First-principles data

Within SevenNet-l3i5 (machine-learned potential), BaSrHf2O6 (Cmmm, #65) is found to have a volume per atom of 14.5 Å³ per atom.

MgZn2SiO5 (P4/nmm, #129) was studied in rigid-ion Morse (force field), where its bulk modulus B0 equals 153 GPa.

The Nb_Ti defect (site 5 of 6) in Ti3N2O3 (Cm, #8) (8.33% Nb doping) was studied in TPSS, where its calculated largest eigenvalue gap in the neighborhood of the Fermi level equals 1.708 eV and its calculated energy gap between occupied and unoccupied states equals 0.000 eV.

an InGaAl2N4(100) slab (I-4, #82) (11.3 Å thin film) was studied in PBE0@PBE, where its calculated minimum direct band gap equals 2.276 eV.

Within vdW-DF-C09, an IrCo3Ni2(10-10) slab (P-3m1, #164) (8.8 Å thin film) is found to have a magnetic moment per atom of 1.08 μB per atom.

VWN2 (Imm2, #44) was studied in PBEsol, where its density of states within about 0.4 eV of the Fermi energy equals 0.480 states/eV per atom.

Within r²SCAN+D3(BJ), a neutral Cd interstitial in Cd2I3Cl (R-3m) (24-atom cell, from the pure elements) is found to have a defect formation enthalpy ΔHf of 1.60 eV.

Within PET-OMat-S (machine-learned potential), the (10-10) surface of Co2NiSi6 (P-3m1) (13.1 Å film) is found to have a surface formation energy of 1.73 J/m2.